First-principles data

Formula  System  Method  Remark  N 1s core-level shift with respect to N bound to 2 C and Hf in gas-phase Hf(NMe2)4 [eV]
(101)-oriented α-cristobalite SiO2 with a single-silanol surface concentration of 4.9 × 10¹⁴ cm⁻²  N atom (in C6H18HfMgN3O; bonded to 2 C, Hf and Mg) of the adsorbed product of the step Mg-O-H* + Hf(NMe2)4 → Mg-O-Hf(NMe2)3* + HNMe2 (earlier: MgCp2 binds at O-H and loses Cp as CpH, then H2O replaces the grafted group's Cp with OH, releasing CpH), coverage 0.61 per nm²  PBEsol ΔSCF on r2SCAN+rVV10 geometries  not checked against measurements; the product may have lower forms  0.94